Simulation summary

formula, case, method, remark, result
"clean (010)-oriented NiSi surface (Pnma convention, b shorter than a and c)", "Co atom (bonded to 5 C and Co) of intact adsorbed dicobalt hexacarbonyl tert-butylacetylene, coverage = 0.44/nm2", r2SCAN ΔSCF on r2SCAN+rVV10 geometries, "not checked against measurements; the thin slab distorts; the surface is metastable, as it has a lower form; partly dissociated, with a bond stretched by over 18%; a bond of the surface opens; less sure for a transition metal in a compound", "core-level Co 2p3/2 binding-energy shift (relative to Co bonded to 5 C and Co in gaseous CCTBA, after adding the adsorbate-free surface's work function) -2.78 eV; initial-state part of the Co 2p3/2 shift (relative to Co bonded to 5 C and Co in gaseous CCTBA, after adding the adsorbate-free surface's work function) -0.67 eV; final-state (screening) part of the Co 2p3/2 shift (relative to Co bonded to 5 C and Co in gaseous CCTBA, after adding the adsorbate-free surface's work function) -2.11 eV"
bare Co(0001), "surface Co atom (bonded to 9 Co, and to 2 Si of the adsorbate; 0.1 Å above the adsorbate-free surface's top heavy atom) beside intact adsorbed Si2H6, coverage 1.19 per nm²", RPBE ΔSCF on r2SCAN+rVV10 geometries, "its lab check passed, but had no case like this; partly dissociated, with a bond stretched by over 18%; at best metastable, as a reacted form is lower; about the mean of a spin-split line", core-level Co 2p3/2 binding-energy shift (relative to the substrate's own line) 0.06 eV